DFT results

We ran r2SCAN+U+rVV10 on monoclinic NH4Fe(HCO2)Cl2 (C2/c) and found that its Vzz at the C nucleus is 4.37 ×10²¹ V/m², its η of the EFG at C is 0.68, its Vzz at the O nucleus is -11.3 ×10²¹ V/m², its η of the EFG at O is 0.74, its O quadrupolar coupling constant CQ (absolute value) is 7.00 MHz and its highest O NQR frequency is 1.93 MHz.
When orthorhombic ScZr2Zn2 (Cmcm) is calculated with DFT (r2SCAN), the Vzz at the Sc nucleus is -1.87 ×10²¹ V/m², the η of the EFG at Sc is 0.57, the Sc quadrupolar coupling constant CQ (absolute value) is 9.93 MHz and the highest Sc NQR frequency is 2.06 MHz.
When Rb2PuCl5 (Pnma) is calculated with r2SCAN+U, the Vzz at the Rb nucleus is -1.99 ×10²¹ V/m², the η of the EFG at Rb is 0.99, the Rb quadrupolar coupling constant CQ (absolute value) is 6.43 MHz and the highest Rb NQR frequency is 3.71 MHz.
When Na3GaRh2O6 (C2/m) is calculated with DFT (r2SCAN), the Vzz at the Ga nucleus is 3.56 ×10²¹ V/m², the η of the EFG at Ga is 0.01, the Ga quadrupolar coupling constant CQ (absolute value) is 14.7 MHz, the highest Ga NQR frequency is 7.36 MHz, the Vzz at the Rh nucleus is -1.14 ×10²¹ V/m² and the η of the EFG at Rh is 0.01.